With binary-encounter-Bethe (BEB) theory on Hartree-Fock orbitals with an ωB97M-V threshold, we obtain for gaseous NiS (name: nickel monosulfide) (remark: not checked against measurements; Hartree-Fock's electronic state may differ from DFT's) a maximum total electron-impact ionization cross section of 6.55 Å² and an electron kinetic energy at the ionisation cross-section peak (E_peak) of 65 eV. Calculations on N on Si's site next to a vacancy of Si in diamond cubic Si [Fd-3m] (charge 0, spin 1/2, about Cs symmetry) with PBEsol on HSE06 geometries yield a total nitrogen spin population of 0.01 electrons and a total silicon spin population of 0.99 electrons. With DFT (r2SCAN), we obtain for Al on the Si site at the Σ11 (113)[1-10] symmetric tilt grain boundary in fluorite CoSi2 (segregation site: most open Si, boundary area per solute atom = 0.94 nm²) (remark: not checked against measurements) an E_seg relative to a substitutional site in bulk CoSi2 (negative if bound) of -0.53 eV. With DFT-PBEsol, we obtain for rutile-phase TiO2 with 1 substitutional Si on the Ti sublattice per 8-formula-unit supercell (monodomain P1 film, (101) orientation, epitaxially clamped to MoO2, axes of the rutile aristotype, constant-strain response at 0 K) (remark: the same calculation in r2SCAN+rVV10 missed its lab check; the cell is polar, so this may be a frozen ferroelectric's response; undoped rutile TiO2 comes out much too soft) an avg. static dielectric constant κ of 82.2, a static out-of-plane permittivity of 60.4, a total (electronic + ionic) dielectric constant along a of 74.6, a static dielectric constant along b of 87.3 and a c-axis static dielectric constant of 84.7. Calculations on the reaction Ru(CH3C(O)CHC(CH2)O)(acac)2* → Ru(acac)2* + CH3C(O)CHC(CH2)O* on Ru(10-15) (acac: acetylacetonate) with rev-vdW-DF2 (remark: this method missed its lab check) yield an activation barrier relative to the adsorbed reactant of 0.70 eV. Calculations on off-center Cl on the Y site in YSi (yttrium monosilicide) [Cmcm, #63] with PBEsol + defect scattering theory (remark: not checked against measurements) yield an isotropic average of the dilute-limit defect resistivity per at.% of 61.3 μΩ cm per at.%. Calculations on the reaction AsH3(g) → AsH2* + H* (dissociative adsorption; AsH2 goes to the Si atom and H to the Ge atom) at two neighbouring rebonded atoms at a step's foot (bare Si and bare Ge) on 2×1-reconstructed Si(001) with rebonded SB steps, otherwise H-terminated (periodic surface cell, 4.73 nm²) with HSE06-D3(BJ)//r²SCAN+rVV10 (remark: not checked against measurements) yield a precursor-state adsorption energy before reaction (negative = bound) of -1.08 eV and a reaction energy from separated reactants to product of -2.55 eV. Calculations on the Cu_Al + N_i defect complex in Al (aluminum) [Fm-3m, #225] (108-atom host supercell, defects separated by 2.00 Å, no host atom adjacent to both, 3 aluminum atoms next to the nitrogen) with DFT (r2SCAN) yield a V_rel(pair) − ΣV_rel(isolated defects) of 1.2 Å³, a largest displacement among the host lattice atoms of 0.10 angstrom, a Bader charge on Cu of -0.87 e, a minimum Cu-Al distance of 2.56 angstrom, an offset Δr(Cu) from the lattice site of 0.31 angstrom and a Bader charge on N of -2.20 e.